crystal	system	method	remark	result
clean Pt(111)	reaction [C6H15O3Si]* + MoO2Cl2 → Cl* + [C6H15O3Si]MoO2Cl* at a full inhibitor layer of trimethoxy(propyl)silane (bound by Si(nPr)(OMe)3 → SiC6H15O3* + ½ H2; 1.8 per nm²), supercell area of 1.67 nm²	rev-vdW-DF2//r2SCAN+rVV10	not checked against measurements; the top may be a constrained point on the way into the layer	apparent activation energy relative to the separated reactants -0.10 eV
Si₄O₅N₂-on-silicon system with (001) substrate orientation	O atom (bonded to 2 Si at 1.62 to 1.64 Å with an angle of 123°; 0.4 Å from the defect's centre; 1.4 Å into the amorphous Si4O5N2 from the interface) at an N vacancy (charge 0; spin moment 1 μB; 1.0 Å into the amorphous Si4O5N2 from the interface) in a stack	HSE06 ΔSCF	atoms' shifts narrowly missed their lab check; one small model of the interface; the mean of any spin-split line; atoms move off their sites	oxygen 1s binding energy minus its average over the interior of the amorphous Si₄O₅N₂ lacking the defect -0.32 eV
system of two uncharged Ba atoms in free space	zero of energy at infinitely separated atoms, lowest electronic state obtained	scalar-relativistic CCSD(T)	not checked against measurements	pair interaction energy at an interatomic distance of 2.8 Å 1.590 eV
amorphous SiO2 with 4.1 OH per nm²	etch step (*O)3SiF + CH2F2(g) → (*O)2SiF2 + *OCH2F (CH2F2 breaking the Si-O back bond), at the Si that starts bonded to F at 1.58, O at 1.60, O at 1.61 and O at 1.63 Å, whose 1.63 Å bond breaks, 1.45 nm² cell	r2SCAN+rVV10	one patch of a glass that a learned potential made; one site of one small amorphous model; the reference surface relaxed to a lower form; the surface is metastable, as it has a lower form	vacuum-referenced highest occupied eigenvalue of the slab prior to the step -8.31 eV; pre-reaction lowest unoccupied energy level of the slab with respect to vacuum -2.09 eV; change in the slab's outward dipole per simulation cell on going from the unreacted surface to the saddle point -0.27 e Å